Relaxed structures from a DFT study of the reaction O2* → 2 O* on Ru(10-15) precovered with 0.6 cymene per nm²

They can include metastable forms and reference structures, such as a clean host or a free molecule. Learned potentials proposed many of the starting structures, and made any amorphous part.

A slab (C10H14Ru100), relaxed in rev-vdW-DF2 with the first 50 atoms held:
124
Lattice="14.2115 0 0 -6.4626 11.9131 0 0 0 25" pbc="T T F"
Ru 7.378 0.919 6
Ru 6.086 3.301 6
Ru 4.793 5.684 6
Ru 3.501 8.067 6
Ru 2.208 10.449 6
Ru 0.273 0.148 6.134
Ru -1.02 2.53 6.134
Ru -2.312 4.913 6.134
Ru -3.605 7.296 6.134
Ru -4.897 9.678 6.134
Ru 4.793 1.058 6.803
Ru 3.501 3.441 6.803
Ru 2.208 5.824 6.803
Ru 0.916 8.206 6.803
Ru -0.377 10.589 6.803
Ru 11.899 0.287 6.937
Ru 10.607 2.67 6.937
Ru 9.314 5.053 6.937
Ru 8.022 7.435 6.937
Ru 6.729 9.818 6.937
Ru 2.208 1.198 7.607
Ru 0.916 3.581 7.607
Ru -0.377 5.963 7.607
Ru -1.669 8.346 7.607
Ru -2.962 10.729 7.607
Ru 9.314 0.427 7.741
Ru 8.022 2.81 7.741
Ru 6.729 5.192 7.741
Ru 5.437 7.575 7.741
Ru 4.144 9.957 7.741
Ru -0.377 1.338 8.411
Ru -1.669 3.72 8.411
Ru -2.962 6.103 8.411
Ru -4.254 8.485 8.411
Ru -5.547 10.868 8.411
Ru 6.729 0.567 8.544
Ru 5.437 2.949 8.544
Ru 4.144 5.332 8.544
Ru 2.852 7.714 8.544
Ru 1.559 10.097 8.544
Ru 11.25 1.477 9.214
Ru 9.957 3.86 9.214
Ru 8.665 6.242 9.214
Ru 7.372 8.625 9.214
Ru 6.08 11.008 9.214
Ru 4.144 0.706 9.348
Ru 2.852 3.089 9.348
Ru 1.559 5.471 9.348
Ru 0.267 7.854 9.348
Ru -1.026 10.237 9.348
Ru 8.677 1.624 10.012
Ru 7.385 4.005 10.012
Ru 6.088 6.384 10.008
Ru 4.793 8.768 10.008
Ru 3.499 11.153 10.007
Ru 1.567 0.853 10.12
Ru 0.277 3.229 10.12
Ru -1.013 5.617 10.109
Ru -2.311 8.001 10.121
Ru -3.599 10.377 10.121
Ru 6.078 1.757 10.795
Ru 4.786 4.144 10.795
Ru 3.493 6.522 10.799
Ru 2.2 8.905 10.799
Ru 0.911 11.287 10.796
Ru 11.874 3.364 10.934
Ru 10.587 5.736 10.934
Ru 13.174 0.969 10.954
Ru 9.29 8.133 10.952
Ru 8.015 10.514 10.959
Ru 3.48 1.892 11.644
Ru -1.69 11.417 11.646
Ru 10.588 1.115 11.74
Ru 2.179 4.269 11.651
Ru 8 5.883 11.739
Ru 0.892 6.652 11.65
Ru 6.709 8.254 11.71
Ru -0.403 9.03 11.651
Ru 5.408 10.653 11.71
Ru 9.292 3.498 11.752
Ru 0.861 2.042 12.331
Ru -0.419 4.406 12.328
Ru -1.708 6.781 12.328
Ru -2.989 9.145 12.33
Ru -4.248 11.577 12.32
Ru 7.972 1.24 12.471
Ru 6.677 3.627 12.471
Ru 5.384 6.002 12.47
Ru 4.088 8.389 12.474
Ru 2.795 10.776 12.471
Ru 12.577 2.242 13.084
Ru 11.293 4.584 13.088
Ru 10.027 6.938 13.083
Ru 5.501 1.44 13.234
Ru 4.193 3.811 13.233
Ru 2.899 6.191 13.236
Ru 1.601 8.584 13.237
Ru 8.707 9.333 13.162
Ru 0.31 10.966 13.233
Ru 7.395 11.729 13.16
H 3.092 0.223 14.279
H 4.663 9.413 14.706
H 5.584 7.919 15.087
C 7.985 9.049 15.242
C 6.745 9.739 15.185
C 6.721 11.165 15.202
H 1.939 2.115 15.307
C 5.469 8.983 15.336
C -4.993 9.788 15.287
C -5.008 11.218 15.299
C -6.259 11.903 15.307
C 2.754 0.077 15.355
H 5.773 11.662 15.424
H 7.977 7.985 15.49
H -2.297 10.312 15.475
H 0.169 1.035 15.609
H -4.081 9.266 15.568
C 2.612 1.493 15.917
H 3.596 1.989 15.91
C -2.562 11.228 16.024
H -1.661 11.861 16.04
H 5.115 9.059 16.381
H 2.242 1.476 16.955
H -2.813 10.96 17.063
